- Sr2V0.733Ir0.267O4 [#139], disordered solid solution: HSE06 (remark: One of its two starts of the spins gave no result, and may have been far lower, so its energies are only upper limits) calculated band gap 0.81 eV
- Sn2Ba3P4 [#14], tin monovacancy, 4e site at (0.35, 0.62, 0.41), most favorable growth conditions for the defect: r²SCAN+rVV10 with HSE06 band edges (remark: further charges may be stable) formation energy with Fermi level at valence band top (charge -3) 5.29 eV, formation energy with Fermi level at valence band top (charge -4) 6.62 eV
- VKO3(100) slab [#57], K-terminated, with O beneath: r²SCAN outer atoms move out from slab middle (K) -0.39 Å
- rhombohedral AlLaO3 [#167], nitrogen replacing oxygen: r²SCAN with HSE06 band edges (remark: further charges may be stable) emission width at 300 K (electron capture at charge 0) 0.64 eV